rev-vdW-DF2 predicts that the reaction Si3H8* → SiH3SiH2* + SiH3* on Si-terminated TaSi2(10-12) precovered with 7.9 CH3 per nm² (1.53 nm² cell) (remark: this method missed its lab check on clean surfaces' barriers; the layer has a lower arrangement that the search missed; the surface itself rearranges; counts from the reactant's rearranged layer; the top may be too high, as its layer is in a higher form than the reactant's; it binds differently on the clean surface; the clean surface's value is doubtful; further bonds break past the saddle) has a ΔΔE_TS (covered − clean, each vs. gas phase) of 1.89 eV.
r2SCAN gives Cd migration by the vacancy mechanism in ZrN (Fm-3m) (on N's site, paired with a vacancy of N) (remark: this method missed its lab check) an extrinsic diffusion activation energy (fixed vacancy concentration) of 3.17 eV.
transition-state theory with Eckart tunneling on PW6B95-D3(BJ)//ωB97X-D3(BJ) gives the gas-phase protolysis Pt(MeCp)(CH3)3 + CH3C(O)OH → Pt(CH3C(O)O)(MeCp)(CH3)2 + CH4 (remark: the same calculation in ωB97M-V missed its lab check on rates) a base-10 logarithm of the limiting high-pressure rate constant k_∞ in cm³ molecule⁻¹ s⁻¹ at 100 °C of -32.7, a base-10 logarithm of the limiting high-pressure rate constant k_∞ in cm³ molecule⁻¹ s⁻¹ at 200 °C of -29.2, a base-10 logarithm of the limiting high-pressure rate constant k_∞ in cm³ molecule⁻¹ s⁻¹ at 300 °C of -26.8 and a base-10 logarithm of the limiting high-pressure rate constant k_∞ in cm³ molecule⁻¹ s⁻¹ at 400 °C of -25.1.
HSE06 on r²SCAN geometries predicts that an O atom (bonded to 1 Ga and 3 Zn at 1.89 to 2.11 Å) in gallium zinc oxide (amorphous, 1 Ga per 5 Zn) (pristine, quenched model 3) (remark: such values missed their lab check; a learned potential made the glass) has a ¹⁷O C_Q of -2.93 MHz.
DD-r²SCAN gives the complex formed by vanadium at an interstitial site and an Au substitutional in silicon (M_tot = 2 μ_B at q = 0, M_tot = 3 μ_B at q = -1) (remark: such barriers missed their lab check, and real ones can be far lower) a Marcus-theory energy barrier to electron capture, initial charge 0 of 0.34 eV.
r²SCAN on HSE06 geometries gives the complex formed by a substitutional Hf impurity at the Zr site and a substitutional C impurity at the O site (Hf_Zr–C_O) in monoclinic zirconium dioxide (P2₁/c) (charge +1, spin 1/2, on the O site with 3 Zr at a mean 2.09 Å, about C1 symmetry, nucleus: O with 3 Zr at 2.13 to 2.29 Å and 1 Hf at 2.14 Å, 2.68 Å from the atom with the most spin) (remark: in a test radical the isotropic part was over 25% off the all-electron value) an isotropic part of the ¹⁷O hyperfine tensor of -7.23 MHz and a ¹⁷O dipolar hyperfine coupling T (A∥ = a_iso + 2T) of -2.18 MHz.
PBEsol on r²SCAN geometries predicts that interstitial N (1.5 Å outside the electrode's outer plane that the polarization points towards; nearest its centre are N at 0.0 Å, Ti at 2.1 Å and Hf at 2.1 Å) in a stack of orthorhombic Hf₀.₅Zr₀.₅O₂ sandwiched between two TiN(111) electrodes with 5.6 extra O/nm² (remark: atoms' shifts narrowly missed their lab check; one small model of the interface; the oxide has a head-to-head domain wall; includes a wider rearrangement of the stack) has an initial-state contribution to the defect-induced Ti 2p binding-energy shift of an atom 2.1 Å from the defect's center of -0.12 eV, an initial-state contribution to the defect-induced Hf 4f binding-energy shift of an atom 2.1 Å from the defect's center of -0.49 eV, an initial-state contribution to the defect-induced Ti 2p binding-energy shift of an atom 2.2 Å from the defect's center of -0.02 eV, an initial-state contribution to the defect-induced Hf 4f binding-energy shift of an atom 2.3 Å from the defect's center of -0.01 eV, an initial-state contribution to the defect-induced Ti 2p binding-energy shift of an atom 2.3 Å from the defect's center of -0.02 eV and a defect-induced chemical shift of the oxygen 1s binding energy (initial state, one atom, lower-valued of 2 environments at 2.8 Å from the defect centre) of -0.25 eV.
transition-state theory on PBEsol with r²SCAN+rVV10's prefactor predicts that a single Sb adatom at a B step (with a triangular microfacet) of Cu(111) (remark: the same calculation in r2SCAN+rVV10 missed its lab check on barriers; the prefactor is assumed, and may be tenfold off; only a scale, as the barrier is under 3 kT) has a single-path rate of adatom descent at the step via atomic exchange at 25 °C of 6.3e+11 s⁻¹, a single-path rate of adatom descent at the step via atomic exchange at 100 °C of 7.6e+11 s⁻¹, a single-path rate of adatom descent at the step via atomic exchange at 250 °C of 9.5e+11 s⁻¹ and a single-path rate of adatom descent at the step via atomic exchange at 400 °C of 1.1e+12 s⁻¹.
ωB97X-D3(BJ) predicts that the transition state for gas-phase ligand exchange between AlH₂F and SiH₄ to give AlH₃ and SiH₃F (on the S = 0 spin surface) has a length of the forming Si–F bond of 1.86 Å and a Si–F Mayer bond order (forming bond) of 0.53.
BEEF-vdW on rev-vdW-DF2 geometries predicts that an ordered monolayer of the phosphonic acid C12H11O3P (R-PO(OH)2 → RPO3H* + ½ H2, R = biphenyl-4-yl) on clean RuAl(110) surface (packing density 3.99 molecules/nm², 2 per supercell) (remark: this kind of calculation missed its lab check; r2SCAN+rVV10's magnetism here may be an artefact; such changes were mostly too negative) has a change in work function after coating (Δφ) of -2.11 eV.
TASK on r²SCAN+rVV10 geometries gives a short-circuited ZrB₂(0001)/HfO₂(001)/ZrB₂(0001) capacitor with a polar Pca2_1 film and Zr-terminated electrodes (monodomain ferroelectric 8 cation layers thick, AlB₂-phase ZrB₂ strained to be commensurate with it, sharp interfaces, zero of polarization at cubic fluorite) (remark: the same calculation in r2SCAN+rVV10 missed its lab check; includes any change in the interface's bonding) an electron barrier with polarization pointing away from the electrode minus that with it pointing toward the electrode of 0.67 eV.
r²SCAN+rVV10 gives non-polar orthorhombic (Pbcn) HfO2 with Sc on 3.12% of the cation sites and H on 1.56% of the anion sites (stress-free, one quasi-random Hf31ScO63H cell) a mean Bader net atomic charge on scandium of 2.12 e, a mean Bader net atomic charge on hafnium of 2.74 e, a mean Bader net atomic charge on oxygen of -1.37 e and a mean Bader net atomic charge on hydrogen of -0.67 e.